Computed values

We ran HSE06//r2SCAN+rVV10 on a rearranged form of fluorinated α-Al2O3(1-102), with terminal F and bridging F, after replacing 4.9 O per nm² by 2 F each (1.22 nm² cell) (remark: a rebuilt layer, which a real surface needn't reach) and found that its E_VBM − E_vac for the upper half of the slab is -10.15 eV and its lowest unoccupied eigenvalue of the upper half of the slab, aligned to the vacuum level is -2.81 eV. When the initially bare (110) surface of rutile GeO2 after exchanging 8.4 oxygen atoms per square nanometer for 2 fluorine atoms apiece (1.07 nm² cell) is calculated with r2SCAN+rVV10 (remark: sensitive to the slab's thickness), the E_VBM − E_vac for the upper half of the slab is -9.76 eV and the lowest unoccupied eigenvalue of the upper half of the slab, aligned to the vacuum level is -6.32 eV. When the 4H-SiC(000-1) surface with every top-layer C capped by one H, after 3.1 H per nm² are exchanged for Br (0.98 nm² cell) is calculated with HSE06//r2SCAN+rVV10 (remark: on the hexagonally stacked one of this polytype's two terraces; r2SCAN+rVV10 missed its lab check on level shifts), the E_VBM − E_vac for the upper half of the slab is -5.65 eV and the lowest unoccupied eigenvalue of the upper half of the slab, aligned to the vacuum level is -2.24 eV. We ran HSE06//r2SCAN+rVV10 on initially pristine MgO (100), with 2.8 O per nm² replaced by S (1.41 nm² cell) and found that its E_VBM − E_vac for the upper half of the slab is -6.97 eV and its lowest unoccupied eigenvalue of the upper half of the slab, aligned to the vacuum level is -1.70 eV. We ran HSE06//r2SCAN+rVV10 on a rearranged form of hydroxylated tetragonal SrTiO3(001), SrO-ended, with OH that bridge two Sr and lattice OH, after adsorbing 5.0 HF per nm² (1.21 nm² cell) (remark: a rebuilt layer, which a real surface needn't reach) and found that its E_VBM − E_vac for the upper half of the slab is -6.37 eV and its lowest unoccupied eigenvalue of the upper half of the slab, aligned to the vacuum level is -2.65 eV. When initially bare GaAs(110), after adsorbing 2.2 HCl per nm² (1.35 nm² cell) is calculated with HSE06//r2SCAN+rVV10 (remark: r2SCAN+rVV10 missed its lab check on level shifts), the E_VBM − E_vac for the upper half of the slab is -6.02 eV and the lowest unoccupied eigenvalue of the upper half of the slab, aligned to the vacuum level is -4.20 eV. When initially bare hexagonal La2O3(0001), after replacing 7.5 O per nm² by 2 F each (1.20 nm² cell) is calculated with HSE06//r2SCAN+rVV10 (remark: a rebuilt layer, which a real surface needn't reach), the E_VBM − E_vac for the upper half of the slab is -6.25 eV and the lowest unoccupied eigenvalue of the upper half of the slab, aligned to the vacuum level is -0.87 eV. We ran HSE06//r2SCAN+rVV10 on InP(110) + 12.2 Br/nm² (adsorbed on the bare surface) (1.47 nm² cell) (remark: a rebuilt layer, which a real surface needn't reach; r2SCAN+rVV10 missed its lab check on level shifts) and found that its E_VBM − E_vac for the upper half of the slab is -6.61 eV and its lowest unoccupied eigenvalue of the upper half of the slab, aligned to the vacuum level is -4.88 eV.